compound  symmetry  case  functional  result
cubic Fe$_2$TaSc  Fm-3m  cell parameters taken from TiTaFe$_2$  r²SCAN  largest spin moment on one atom 0.000 μB; Poisson's ratio (Hill average) 0.282; longitudinal speed of sound in a polycrystal 6.016 km/s; transverse speed of sound in a polycrystal 3.313 km/s; elastic Debye temperature 458.8 K
tetragonal Hf$_2$SrBaO$_6$  P4/mmm  -0.8% (110) biaxial strain  PBEsol  hole mass (harmonic mean over directions) 1.173 m_e; energy relative to the unstrained cell 2.128 meV/atom; mean in-plane stress, positive in tension -2.865 GPa